the reaction BHF2* → BHF* + F* on Ir(211) by harmonic transition-state theory on RPBE//rev-vdW-DF2 (remark: only an estimate, as no saddle converged) => log10 of the backward rate constant in site⁻¹ s⁻¹ at 300 °C and unit coverages 10.3, log10 of the reaction probability per incident gas molecule at 300 °C -8.5
the reaction Mo(PhEt)2* → Mo(cyclo[C(CHCH3)CHCHCHCHCH])(PhEt)* + H* on Mo(321), PhEt: ethylbenzene by harmonic transition-state theory on optB88-vdW//rev-vdW-DF2 (remark: the same calculation in rev-vdW-DF2 missed its lab check on barriers; close to its periodic image, so may depend on the cell's size) => log10 of the backward rate constant in site⁻¹ s⁻¹ at 300 °C and unit coverages 2.9
reaction CuCl* + Al* → AlCl* + Cu* on Al-terminated θ-CuAl2(001) by harmonic transition-state theory on optB88-vdW//rev-vdW-DF2 (remark: the same calculation in rev-vdW-DF2 missed its lab check on barriers; the surface itself rearranges; the saddle is only one stage's, and another may be higher; DFT didn't follow the whole path) => log10 of the backward rate constant in site⁻¹ s⁻¹ at 300 °C and unit coverages 10.1
BH2OC(CH3)(CHC(CH3)(O))* → acac* + BH2* on Co(0001), acac: acetylacetonate by harmonic transition-state theory on RPBE//rev-vdW-DF2 => log10 of the backward rate constant in site⁻¹ s⁻¹ at 300 °C and unit coverages 7.4, log10 of the reaction probability per incident gas molecule at 300 °C -17.8
loss of one Cl atom from adsorbed SiHCl3 to the Ru(0001) surface, leaving SiHCl2* and Cl* by harmonic transition-state theory on RPBE//rev-vdW-DF2 (remark: it probably has a faster way to split; the saddle is mainly another motion than the bond's breaking; further bonds break past the saddle) => log10 of the backward rate constant in site⁻¹ s⁻¹ at 300 °C and unit coverages -13.7, log10 of the reaction probability per incident gas molecule at 300 °C -13.1
Ir(CH2CHCH2)2* dissociation into Ir(CH2CHCH2)* and CH2CHCH2* on the Al/Ir-terminated IrAl(110) surface by harmonic transition-state theory on RPBE//rev-vdW-DF2 (remark: no saddle, and the path may rise further) => log10 of the backward rate constant in site⁻¹ s⁻¹ at 300 °C and unit coverages 4.6
the reaction WBr5* + SiCl3* → WBr4* + SiBrCl3* on Si-terminated tetragonal WSi2(112) by harmonic transition-state theory on RPBE//rev-vdW-DF2 (remark: the surface itself rearranges; further bonds break past the saddle) => log10 of the backward rate constant in site⁻¹ s⁻¹ at 300 °C and unit coverages 1.6
the reaction HCl* → Cl* + H* on Sc/Si-terminated ScSi(010) (axes c < a < b) by harmonic transition-state theory on r2SCAN+rVV10//rev-vdW-DF2 (remark: the same calculation in rev-vdW-DF2 missed its lab check on barriers; the program warned about an electronic state; probably too high; no saddle, as the path falls straight to the products; a reactant or product has no intact minimum) => log10 of the backward rate constant in site⁻¹ s⁻¹ at 300 °C and unit coverages -7.9